Task: estimate the HSE06+D3(BJ) result for a neutral tin monovacancy in MgSnO2 in Aem2, orthorhombic (supercell size: 32 atoms, reference: pure elements) (remark: doubtful: it includes the strain energy of another functional's geometry).
Answer: E_form 0.6 eV

Q: What does PBEsol give for a slab model of the (110) surface of RuPdGa2 (around 9 angstroms thick, outermost gallium swapped out for aluminum)?
A: The density of states N(E) averaged over approximately E_F ± 0.2 eV is 0.462 states/eV per atom.

Task: estimate the r2SCAN result for Ag2InBS4 in I-4, tetragonal.
Answer: directionally averaged hole effective mass (harmonic mean) 0.781 m₀

Q: What does PET-OMat-S (machine-learned potential) give for Ta5Ru6Cu in Immm, orthorhombic (remark: without LO-TO splitting)?
A: The highest-frequency Γ mode without LO–TO splitting is 205 cm⁻¹.

Q: What does r2SCAN give for the (11-20) surface of LiSrP in P63/mmc, hexagonal (8.7 Å thick layer)?
A: The CBM depth below vacuum is 2.0 eV.

Task: estimate the LDA result for the (110) surface of YAu3Ga2 in C2/m, monoclinic (8.5 Å thick layer).
Answer: density of states N(E) averaged over approximately E_F ± 0.2 eV 0.482 states/eV per atom

Task: estimate the r2SCAN+rVV10 result for a neutral nitrogen monovacancy in HfZr3CN3 in Pm-3m, cubic (32-atom host supercell).
Answer: density of states N(E) averaged over approximately E_F ± 0.4 eV 0.301 states/eV per atom

Q: What does HSE06 give for the (100) surface of Ru5Rh in C2/m (4.7 Å film) (remark: doubtful: it includes the strain energy of another functional's geometry)?
A: The surface energy σ is 3.1 J/m².